First-principles data

Formula  Space group  Case  Functional  Remark  Result
B2 LuPd  -  r2SCAN-relaxed structure  DFT-r2SCAN  -  ballistic conductance per unit area across the (001) plane 0.796 ×10¹⁵ S/m²; ballistic conductance per unit area across the (110) plane 0.898 ×10¹⁵ S/m²; ballistic conductance per unit area across the (111) plane 0.940 ×10¹⁵ S/m²
hexagonal NbB<sub>2</sub>  -  -  DFT-HSE06  not checked against measurements  ballistic conductance per unit area across the (0001) plane 1.26 ×10¹⁵ S/m²; ballistic conductance per unit area across the (10-10) plane 1.24 ×10¹⁵ S/m²; ballistic conductance per unit area across the (11-20) plane 1.25 ×10¹⁵ S/m²; ballistic conductance per unit area across the (10-11) plane 1.24 ×10¹⁵ S/m²; ballistic conductance per area, mean over all planes 1.24 ×10¹⁵ S/m²
BaIrP  P2<sub>1</sub>3  r2SCAN-relaxed structure  r2SCAN with spin–orbit coupling  -  ballistic conductance per unit area across the (001) plane 0.177 ×10¹⁵ S/m²; ballistic conductance per unit area across the (110) plane 0.182 ×10¹⁵ S/m²; ballistic conductance per unit area across the (111) plane 0.189 ×10¹⁵ S/m²
BaPtSi  P2<sub>1</sub>3  r2SCAN-relaxed structure  DFT-r2SCAN  -  ballistic conductance per unit area across the (001) plane 0.169 ×10¹⁵ S/m²; ballistic conductance per unit area across the (110) plane 0.177 ×10¹⁵ S/m²; ballistic conductance per unit area across the (111) plane 0.180 ×10¹⁵ S/m²